First-principles data

Ga4Al2P3Sb3 in Pm, neutral Sb vacancy (next to 2 Al and 2 Ga), 24-atom cell, from the pure elements; r2SCAN+SOC; defect formation energy 3.13 eV
Cd6 S1 Se4 Te1 in Cm, neutral Te on the Se site (site 1 of 4), pure-element reservoirs, 36-atom supercell; PBEsol+D3(BJ) (remark: doubtful: it includes the strain energy of another functional's geometry); defect formation energy 0.52 eV
Mn1 Na2 O4 Sn1 in P2/m, neutral Mn vacancy defect, pure-element reservoirs, 32-atom supercell; DFT (LDA) (remark: doubtful: it includes the strain energy of another functional's geometry); defect formation energy 0.51 eV
Al3 C4 Si2 Ti3 in P-3m1, neutral Al on the Si site, pure-element reservoirs, 48-atom supercell; DFT-PBEsol; defect formation energy 0.35 eV
Cr8 Ru1 in I4/mmm, neutral Cr vacancy defect (8-fold site), supercell size: 27 atoms, chemical potential limit: Ru-rich; DFT-r2SCAN; defect formation energy 2.88 eV
Ge4 O12 Ti1 Zr1 in C2, neutral O vacancy defect (site 2 of 6), pure-element reservoirs, 36-atom supercell; DFT-PBEsol; defect formation energy 4.21 eV
S7 Se3 Sn4 Zr1 in P3m1, neutral S self-interstitial, pure-element reservoirs, 45-atom supercell; DFT (LDA) (remark: doubtful: it includes the strain energy of another functional's geometry); defect formation energy 0.43 eV
HfRhP in P31m, neutral Rh-on-Hf antisite, 27-atom cell, from the pure elements; rSCAN (remark: doubtful: it includes the strain energy of another functional's geometry); defect formation energy 2.44 eV
Pd3 Se4 in R-3m, neutral Se vacancy defect (site 2 of 2), supercell size: 28 atoms, chemical potential limit: Pd-rich; SevenNet-0 (machine-learned potential) (remark: doubtful: it includes the strain energy of another functional's geometry); defect formation energy 0.20 eV
C1 N2 Ti2 V1 in I4/mmm, neutral C vacancy defect, pure-element reservoirs, 30-atom supercell; DFT-HSE06 (remark: doubtful: it includes the strain energy of another functional's geometry); defect formation energy 0.11 eV
Pd1 Pt14 Ru1 in P4/mmm, neutral Pd on the Pt site (site 5 of 5), pure-element reservoirs, 32-atom supercell; PET-OMat-S (machine-learned potential); defect formation energy -0.06 eV
uraninite (uranium(IV) oxide), neutral Cu in an interstitial position, supercell size: 24 atoms, chemical potential limit: O-rich; SevenNet-0 (machine-learned potential); defect formation energy 4.28 eV
Zr2Sb in I4/mmm, neutral Zr vacancy (8-fold site), 30-atom cell, Zr-rich; PET-OMat-S (machine-learned potential); defect formation energy 0.94 eV
RuNi6Zn in P4/mmm, neutral Ni vacancy (next to 8 Ni, 2 Ru and 2 Zn), 32-atom cell, from the pure elements; PET-OMat-S (machine-learned potential); defect formation energy 1.55 eV
Al3 As2 In1 P2 in P-4m2, neutral As on the P site, pure-element reservoirs, 32-atom supercell; DFT-HSE06 (remark: doubtful: it includes the strain energy of another functional's geometry); defect formation energy 0.17 eV
Ga5Al2P7 in Cm, neutral P-on-Al antisite (site 1 of 2), 42-atom cell, from the pure elements; vdW-DF3-opt1 (remark: doubtful: it includes the strain energy of another functional's geometry); defect formation energy 3.18 eV